Relaxed structures from a DFT study of Mg at the Σ3 (111)[1-10] symmetric tilt grain boundary in fcc Rh

They can include metastable forms and reference structures, such as a clean host or a free molecule. Learned potentials proposed many of the starting structures, and made any amorphous part.

A periodic cell (MgRh143), relaxed in r2SCAN with the first 12 atoms held:
144
Lattice="8.0623 4.6548 0 -8.0623 4.6548 0 0 0 26.3366" pbc="T T T"
Rh -0.672 1.163 0
Rh 2.016 1.164 0
Rh -4.703 3.491 0
Rh -2.016 3.491 0
Rh 0.672 3.491 0
Rh 3.359 3.491 0
Rh 6.047 3.491 0
Rh -3.359 5.818 0
Rh -0.672 5.818 0
Rh 2.016 5.818 0
Rh 4.703 5.818 0
Rh 0.672 8.146 0
Rh 0.671 0.387 2.199
Rh -3.361 2.713 2.199
Rh -0.674 2.713 2.199
Rh 2.013 2.714 2.199
Rh 4.702 2.714 2.2
Rh -4.706 5.04 2.201
Rh -2.017 5.042 2.2
Rh 0.671 5.041 2.201
Rh 3.357 5.041 2.199
Rh 6.045 5.043 2.201
Rh -0.674 7.368 2.2
Rh 2.014 7.369 2.199
Rh -2.02 1.939 4.392
Rh 0.668 1.937 4.386
Rh -6.052 4.263 4.392
Rh -3.364 4.265 4.383
Rh -0.674 4.265 4.383
Rh 2.014 4.263 4.392
Rh 4.7 4.265 4.383
Rh 7.386 4.265 4.383
Rh -4.707 6.591 4.383
Rh -2.019 6.592 4.389
Rh 0.668 6.591 4.383
Rh 3.356 6.591 4.386
Rh -0.675 1.155 6.585
Rh 2.014 1.164 6.585
Rh -4.703 3.489 6.585
Rh -2.021 3.478 6.57
Rh 0.662 3.489 6.585
Rh 3.346 3.492 6.57
Rh -3.362 5.816 6.583
Rh -0.678 5.816 6.583
Rh 2.007 5.819 6.585
Rh 4.697 5.81 6.585
Rh -2.02 8.141 6.583
Rh 0.676 8.148 6.569
Rh -3.362 2.709 8.781
Rh -0.679 2.709 8.781
Rh 2.009 2.715 8.781
Rh 4.689 2.716 8.765
Rh -7.393 5.038 8.781
Rh -4.699 5.044 8.79
Rh -2.021 5.029 8.765
Rh 0.657 5.045 8.79
Rh 3.351 5.038 8.781
Rh 6.042 5.028 8.79
Rh -0.669 7.371 8.764
Rh 2.011 7.37 8.781
Rh -2.023 1.935 10.972
Rh 0.665 1.935 10.969
Rh 3.347 1.936 10.971
Rh -6.054 4.262 10.971
Rh -3.368 4.257 10.971
Rh -0.677 4.258 10.971
Rh 2.009 4.262 10.972
Rh 4.693 4.266 10.971
Rh 7.386 4.267 10.971
Mg -2.023 6.589 10.983
Rh 0.671 6.59 10.971
Rh 3.353 6.59 10.969
Rh -0.681 1.159 13.171
Rh -4.712 3.486 13.171
Rh -2.025 3.493 13.164
Rh 0.664 3.486 13.172
Rh 3.357 3.481 13.164
Rh 6.039 3.499 13.185
Rh -6.056 5.812 13.171
Rh -3.381 5.805 13.185
Rh -0.668 5.806 13.185
Rh 2.007 5.812 13.171
Rh 4.695 5.813 13.172
Rh 0.658 8.137 13.165
Rh -2.021 1.936 15.372
Rh 0.667 1.936 15.373
Rh 3.351 1.938 15.377
Rh -6.053 4.263 15.372
Rh -3.364 4.26 15.377
Rh -0.679 4.26 15.376
Rh 2.01 4.263 15.372
Rh 4.694 4.263 15.376
Rh -2.021 6.59 15.354
Rh 0.669 6.592 15.376
Rh 3.354 6.591 15.373
Rh -0.674 8.919 15.376
Rh 0.666 0.384 17.559
Rh -3.365 2.711 17.559
Rh -0.677 2.711 17.558
Rh 2.01 2.712 17.559
Rh -4.709 5.038 17.562
Rh -2.021 5.04 17.559
Rh 0.666 5.039 17.562
Rh 3.353 5.039 17.558
Rh 6.041 5.039 17.562
Rh -3.364 7.365 17.559
Rh -0.679 7.365 17.559
Rh 2.01 7.366 17.559
Rh -0.676 1.161 19.755
Rh 2.011 1.161 19.755
Rh -4.707 3.488 19.755
Rh -2.02 3.488 19.755
Rh 0.667 3.488 19.755
Rh 3.355 3.488 19.755
Rh 6.042 3.488 19.755
Rh -3.363 5.815 19.755
Rh -0.676 5.815 19.755
Rh 2.011 5.815 19.755
Rh 4.698 5.815 19.755
Rh 0.668 8.143 19.755
Rh -2.018 1.937 21.95
Rh 0.669 1.938 21.949
Rh -6.05 4.265 21.95
Rh 2.013 4.265 21.949
Rh -2.018 6.592 21.95
Rh 3.357 6.592 21.949
Rh 3.357 1.938 21.951
Rh -3.362 4.265 21.951
Rh -0.675 4.265 21.951
Rh 4.7 4.265 21.951
Rh 7.388 4.265 21.951
Rh 0.669 6.592 21.951
Rh 0.67 0.386 24.137
Rh -3.362 2.713 24.137
Rh -0.674 2.713 24.137
Rh 2.013 2.714 24.137
Rh 4.701 2.713 24.137
Rh -4.705 5.041 24.138
Rh -2.018 5.041 24.137
Rh 0.67 5.041 24.137
Rh 3.357 5.041 24.137
Rh 6.045 5.041 24.137
Rh -0.674 7.368 24.137
Rh 2.013 7.369 24.137

A periodic cell (MgRh143), relaxed in r2SCAN with the first 12 atoms held:
144
Lattice="8.0623 4.6548 0 -8.0623 4.6548 0 0 0 26.3366" pbc="T T T"
Rh -0.672 1.163 0
Rh 2.016 1.164 0
Rh -4.703 3.491 0
Rh -2.016 3.491 0
Rh 0.672 3.491 0
Rh 3.359 3.491 0
Rh 6.047 3.491 0
Rh -3.359 5.818 0
Rh -0.672 5.818 0
Rh 2.016 5.818 0
Rh 4.703 5.818 0
Rh 0.672 8.146 0
Rh 0.671 0.387 2.2
Rh -3.36 2.715 2.2
Rh -0.673 2.715 2.2
Rh 2.015 2.715 2.2
Rh 4.702 2.714 2.198
Rh -4.703 5.043 2.198
Rh -2.017 5.043 2.198
Rh 0.671 5.042 2.2
Rh 3.358 5.043 2.2
Rh 6.046 5.042 2.2
Rh -0.673 7.37 2.2
Rh 2.014 7.37 2.2
Rh -2.017 1.939 4.386
Rh 0.67 1.94 4.386
Rh 3.358 1.939 4.387
Rh -6.049 4.266 4.388
Rh -3.361 4.267 4.387
Rh -0.673 4.266 4.388
Rh 2.014 4.267 4.386
Rh 4.701 4.268 4.388
Rh 7.389 4.267 4.386
Rh -2.018 6.594 4.387
Rh 0.67 6.595 4.386
Rh 3.358 6.593 4.386
Rh -0.674 1.164 6.582
Rh 2.014 1.163 6.58
Rh -4.705 3.492 6.58
Rh -2.017 3.492 6.579
Rh 0.672 3.49 6.587
Rh 3.358 3.491 6.579
Rh 6.044 3.491 6.579
Rh -3.361 5.819 6.588
Rh -0.675 5.818 6.579
Rh 2.014 5.818 6.582
Rh 4.701 5.821 6.587
Rh 0.668 8.145 6.587
Rh 0.673 0.392 8.781
Rh -3.362 2.704 8.764
Rh -0.679 2.716 8.78
Rh 2.003 2.721 8.764
Rh 4.701 2.715 8.781
Rh -4.704 5.044 8.782
Rh -2.018 5.044 8.781
Rh 0.667 5.047 8.78
Rh 3.356 5.038 8.78
Rh 6.047 5.039 8.78
Rh -0.664 7.376 8.764
Rh 2.018 7.371 8.781
Rh -2.021 1.939 10.968
Rh 0.67 1.942 10.968
Rh 3.35 1.943 10.961
Rh -6.04 4.272 10.973
Rh -3.362 4.26 10.961
Rh -0.685 4.272 10.973
Rh 2.011 4.264 10.968
Rh 4.7 4.255 10.974
Rh -2.012 6.598 10.96
Rh 0.668 6.596 10.968
Rh 3.359 6.593 10.968
Rh -0.673 8.919 10.968
Rh -0.676 1.163 13.169
Rh 1.997 1.158 13.169
Rh -4.718 3.481 13.169
Rh -2.009 3.481 13.169
Rh 0.668 3.489 13.169
Rh 3.352 3.504 13.169
Rh 6.045 3.505 13.168
Mg -3.363 5.818 13.169
Rh -0.662 5.813 13.168
Rh 2.012 5.817 13.169
Rh 4.698 5.818 13.169
Rh 0.667 8.145 13.169
Rh -2.021 1.939 15.37
Rh 0.67 1.943 15.369
Rh 3.35 1.943 15.377
Rh -6.04 4.273 15.364
Rh -3.362 4.259 15.377
Rh -0.684 4.273 15.364
Rh 2.012 4.265 15.37
Rh 4.701 4.256 15.364
Rh -2.012 6.598 15.377
Rh 0.668 6.597 15.37
Rh 3.36 6.594 15.369
Rh -0.673 8.919 15.37
Rh 0.672 0.392 17.556
Rh -3.362 2.704 17.573
Rh -0.679 2.716 17.557
Rh 2.003 2.721 17.573
Rh 4.701 2.714 17.556
Rh -4.705 5.043 17.556
Rh -2.019 5.043 17.556
Rh 0.667 5.046 17.557
Rh 3.355 5.038 17.557
Rh 6.046 5.038 17.557
Rh -0.665 7.376 17.573
Rh 2.018 7.371 17.556
Rh 0.672 3.49 19.75
Rh -3.361 5.819 19.75
Rh 4.701 5.82 19.75
Rh 0.668 8.145 19.75
Rh -0.674 1.164 19.755
Rh 2.014 1.163 19.757
Rh -4.705 3.492 19.757
Rh -2.017 3.492 19.758
Rh 3.359 3.491 19.758
Rh 6.044 3.491 19.758
Rh -0.674 5.818 19.758
Rh 2.014 5.818 19.755
Rh -6.049 4.267 21.949
Rh -0.672 4.266 21.949
Rh 4.702 4.269 21.949
Rh -2.017 6.594 21.95
Rh -2.017 1.939 21.951
Rh 0.671 1.94 21.951
Rh 3.359 1.939 21.95
Rh -3.36 4.268 21.95
Rh 2.014 4.267 21.951
Rh 7.39 4.267 21.951
Rh 0.671 6.595 21.951
Rh 3.359 6.594 21.951
Rh 0.67 0.387 24.136
Rh -3.361 2.715 24.136
Rh -0.673 2.715 24.137
Rh 2.014 2.715 24.136
Rh 4.702 2.714 24.138
Rh -4.704 5.043 24.139
Rh -2.018 5.043 24.138
Rh 0.67 5.042 24.137
Rh 3.358 5.042 24.136
Rh 6.045 5.042 24.136
Rh -0.673 7.37 24.137
Rh 2.014 7.37 24.136

A slab (MgRh143, net moment 6.1 μB), relaxed in r2SCAN with the first 12 atoms held:
144
Lattice="8.0623 4.6548 0 -8.0623 4.6548 0 0 0 37.06" pbc="T T F"
Rh -0.671 1.163 19.633
Rh -4.702 3.491 19.633
Rh -2.015 3.491 19.633
Rh 0.672 3.491 19.633
Rh 3.36 3.491 19.633
Rh 6.047 3.491 19.633
Rh -6.046 5.818 19.633
Rh -3.359 5.818 19.633
Rh -0.671 5.818 19.633
Rh 2.016 5.818 19.633
Rh 4.704 5.818 19.633
Rh 0.672 8.146 19.633
Rh -0.678 1.16 6.509
Rh 2.01 1.16 6.509
Rh -4.709 3.487 6.509
Rh -2.022 3.487 6.509
Rh 0.666 3.487 6.509
Rh 3.353 3.487 6.509
Rh 6.041 3.487 6.509
Rh -3.365 5.815 6.509
Rh -0.678 5.815 6.509
Rh 2.01 5.814 6.509
Rh 4.697 5.815 6.509
Rh 0.666 8.142 6.509
Rh -2.019 1.937 8.662
Rh 0.669 1.937 8.662
Rh 3.356 1.937 8.662
Rh -6.05 4.265 8.662
Rh -3.363 4.265 8.662
Rh -0.675 4.264 8.662
Rh 2.012 4.265 8.662
Rh 4.7 4.265 8.662
Rh 7.387 4.265 8.662
Rh -2.019 6.592 8.662
Rh 0.669 6.592 8.662
Rh 3.356 6.592 8.662
Rh 0.668 0.385 10.84
Rh -3.363 2.713 10.84
Rh -0.676 2.713 10.84
Rh 2.012 2.713 10.84
Rh 4.699 2.713 10.84
Rh -4.707 5.04 10.84
Rh -2.019 5.04 10.84
Rh 0.668 5.04 10.84
Rh 3.356 5.04 10.84
Rh 6.043 5.04 10.84
Rh -0.676 7.367 10.84
Rh 2.012 7.367 10.84
Rh -0.675 1.161 13.046
Rh 2.012 1.161 13.046
Rh -4.706 3.489 13.046
Rh -2.019 3.489 13.046
Rh 0.669 3.489 13.046
Rh 3.356 3.489 13.046
Rh 6.043 3.488 13.045
Rh -3.363 5.816 13.045
Rh -0.675 5.816 13.045
Rh 2.012 5.816 13.046
Rh 4.7 5.816 13.046
Rh 0.669 8.143 13.046
Rh -2.018 1.938 15.243
Rh 0.67 1.938 15.243
Rh 3.357 1.938 15.243
Rh -6.049 4.265 15.243
Rh -3.361 4.265 15.243
Rh -0.674 4.265 15.242
Rh 2.013 4.265 15.243
Rh 4.701 4.265 15.242
Rh 7.388 4.265 15.242
Rh -2.018 6.593 15.242
Rh 0.67 6.593 15.243
Rh 3.357 6.593 15.243
Rh 0.671 0.387 17.431
Rh -3.36 2.714 17.432
Rh -0.673 2.714 17.431
Rh 2.015 2.714 17.432
Rh 4.702 2.714 17.431
Rh -4.704 5.042 17.431
Rh -2.016 5.042 17.431
Rh 0.671 5.042 17.431
Rh 3.359 5.042 17.432
Rh 6.046 5.042 17.431
Rh -0.673 7.369 17.431
Rh 2.015 7.369 17.432
Rh 0.672 0.387 21.834
Rh -3.359 2.716 21.834
Rh -0.672 2.716 21.834
Rh 2.017 2.715 21.834
Rh -4.705 5.041 21.837
Rh -2.015 5.044 21.835
Rh 0.675 5.041 21.837
Rh 3.361 5.042 21.834
Rh 6.047 5.045 21.837
Rh -3.357 7.369 21.835
Rh -0.673 7.369 21.835
Rh 2.015 7.369 21.834
Rh -2.016 1.943 24.029
Rh 0.672 1.939 24.018
Rh -6.051 4.264 24.028
Rh -3.361 4.268 24.022
Rh -0.671 4.268 24.022
Rh 2.019 4.264 24.029
Rh 4.705 4.266 24.022
Rh 7.388 4.266 24.022
Rh -4.702 6.592 24.022
Rh -2.016 6.594 24.032
Rh 0.67 6.592 24.022
Rh 3.359 6.594 24.018
Rh -0.671 1.156 26.227
Rh 2.018 1.168 26.228
Rh -4.698 3.49 26.228
Rh -2.017 3.485 26.216
Rh 0.664 3.49 26.227
Rh 3.353 3.492 26.216
Rh -3.359 5.818 26.237
Rh -0.675 5.818 26.237
Rh 2.01 5.822 26.227
Rh 4.699 5.811 26.227
Rh -2.017 8.142 26.237
Rh 0.675 8.147 26.216
Rh -3.353 2.712 28.396
Rh -0.68 2.712 28.395
Rh 2.017 2.722 28.396
Rh -7.387 5.036 28.395
Rh -4.698 5.045 28.413
Rh 0.664 5.046 28.413
Rh 3.352 5.037 28.395
Rh 6.046 5.033 28.413
Rh -2.017 5.062 28.439
Rh -3.343 7.358 28.439
Rh -0.691 7.359 28.438
Rh 2.012 7.376 28.395
Rh -2.02 1.948 30.558
Rh 0.669 1.937 30.566
Rh 3.325 1.924 30.553
Rh -3.389 4.245 30.553
Rh -0.649 4.243 30.552
Rh -6.06 4.259 30.557
Rh 2.022 4.258 30.558
Rh 4.694 4.298 30.552
Rh 7.393 4.296 30.552
Rh 0.699 6.581 30.552
Rh 3.356 6.592 30.566
Mg -2.019 6.592 30.948

A slab (MgRh143, net moment 2.6 μB), relaxed in r2SCAN with the first 12 atoms held:
144
Lattice="8.0623 4.6548 0 -8.0623 4.6548 0 0 0 37.06" pbc="T T F"
Rh -0.671 1.163 19.633
Rh -4.702 3.491 19.633
Rh -2.015 3.491 19.633
Rh 0.672 3.491 19.633
Rh 3.36 3.491 19.633
Rh 6.047 3.491 19.633
Rh -6.046 5.818 19.633
Rh -3.359 5.818 19.633
Rh -0.671 5.818 19.633
Rh 2.016 5.818 19.633
Rh 4.704 5.818 19.633
Rh 0.672 8.146 19.633
Rh -0.677 1.172 6.515
Rh -4.711 3.488 6.51
Rh -2.027 3.483 6.492
Rh 0.672 3.485 6.492
Rh 3.357 3.488 6.511
Rh 6.04 3.49 6.51
Rh -6.049 5.811 6.511
Rh -3.354 5.808 6.515
Rh -0.676 5.82 6.492
Rh 2.001 5.809 6.513
Rh 4.697 5.811 6.51
Rh 0.669 8.144 6.511
Mg -0.675 4.264 8.639
Rh -2.017 1.938 8.652
Rh 0.667 1.938 8.652
Rh 3.354 1.938 8.662
Rh -6.05 4.264 8.661
Rh -3.361 4.265 8.652
Rh 2.011 4.266 8.653
Rh 4.7 4.264 8.661
Rh -2.019 6.59 8.652
Rh 0.67 6.59 8.653
Rh 3.359 6.593 8.662
Rh -0.674 8.916 8.662
Rh -3.351 2.719 10.829
Rh 2.001 2.719 10.83
Rh 4.698 2.714 10.835
Rh -7.393 5.037 10.835
Rh -4.708 5.041 10.835
Rh 3.358 5.041 10.835
Rh 6.044 5.037 10.835
Rh -0.675 7.354 10.83
Rh 2.015 7.368 10.835
Rh -0.674 2.702 10.854
Rh -2.028 5.045 10.854
Rh 0.678 5.045 10.855
Rh 2.008 1.162 13.044
Rh -4.703 3.492 13.043
Rh -2.017 3.489 13.043
Rh 0.667 3.489 13.044
Rh 3.353 3.492 13.044
Rh -0.675 5.814 13.044
Rh 4.705 5.817 13.043
Rh -2.02 8.138 13.044
Rh 0.67 8.139 13.044
Rh -0.675 1.152 13.056
Rh -3.37 5.82 13.056
Rh 2.02 5.82 13.056
Rh -2.018 1.938 15.246
Rh 0.672 1.938 15.247
Rh -6.048 4.265 15.242
Rh -3.361 4.264 15.246
Rh -0.673 4.265 15.24
Rh 2.014 4.264 15.246
Rh 4.702 4.265 15.242
Rh 7.389 4.269 15.236
Rh -4.702 6.59 15.236
Rh -2.016 6.593 15.246
Rh 0.669 6.593 15.246
Rh 3.354 6.591 15.236
Rh -3.361 2.713 17.43
Rh -0.672 2.714 17.431
Rh 2.016 2.713 17.43
Rh 4.702 2.715 17.432
Rh -7.391 5.041 17.432
Rh -4.704 5.042 17.432
Rh -2.016 5.042 17.431
Rh 0.671 5.042 17.431
Rh 3.36 5.042 17.432
Rh 6.046 5.041 17.432
Rh -0.672 7.37 17.43
Rh 2.016 7.369 17.432
Rh 0.672 0.388 21.835
Rh -3.359 2.715 21.835
Rh -0.672 2.715 21.835
Rh 2.015 2.715 21.835
Rh 4.703 2.715 21.835
Rh -4.703 5.042 21.835
Rh -2.015 5.042 21.835
Rh 0.672 5.042 21.835
Rh 3.359 5.042 21.835
Rh 6.047 5.042 21.835
Rh -0.672 7.37 21.835
Rh 2.016 7.37 21.835
Rh -2.016 1.939 24.023
Rh 0.671 1.939 24.023
Rh 3.358 1.939 24.023
Rh -6.048 4.266 24.023
Rh -3.36 4.266 24.023
Rh -0.673 4.266 24.024
Rh 2.015 4.266 24.023
Rh 4.702 4.266 24.023
Rh 7.39 4.266 24.023
Rh -2.017 6.593 24.023
Rh 0.671 6.593 24.023
Rh 3.359 6.594 24.023
Rh -0.674 1.162 26.23
Rh 2.013 1.162 26.23
Rh -4.705 3.49 26.23
Rh -2.018 3.49 26.23
Rh 0.67 3.49 26.23
Rh 3.357 3.49 26.23
Rh 6.045 3.49 26.23
Rh -3.362 5.817 26.23
Rh -0.674 5.817 26.23
Rh 2.013 5.817 26.229
Rh 4.701 5.817 26.23
Rh 0.67 8.144 26.23
Rh 0.67 0.387 28.408
Rh -3.361 2.714 28.408
Rh -0.673 2.714 28.408
Rh 2.014 2.714 28.408
Rh 4.702 2.714 28.408
Rh -4.704 5.042 28.408
Rh -2.017 5.042 28.408
Rh 0.671 5.042 28.408
Rh 3.358 5.042 28.408
Rh 6.045 5.042 28.408
Rh -0.673 7.369 28.408
Rh 2.014 7.369 28.408
Rh -2.019 1.937 30.561
Rh 0.668 1.937 30.561
Rh 3.356 1.937 30.561
Rh -6.051 4.265 30.561
Rh -3.363 4.265 30.561
Rh -0.676 4.265 30.561
Rh 2.012 4.264 30.561
Rh 4.699 4.264 30.561
Rh 7.387 4.265 30.561
Rh -2.019 6.592 30.561
Rh 0.668 6.592 30.561
Rh 3.356 6.592 30.561
